{"formula": "bare Si(100) p(2×2) surface with tilted dimers", "case": "W atom (bonded to 6 C) of intact adsorbed W(CO)6, adsorbed at an areal density of 0.85/nm²", "xc": "r2SCAN+rVV10", "remark": "at best metastable, as a reacted form is lower", "shortest bond length W-C [Å]": 1.95, "longest bond length W-C [Å]": 2.15, "height above the adsorbate-free surface's top heavy atom [Å]": 3.0}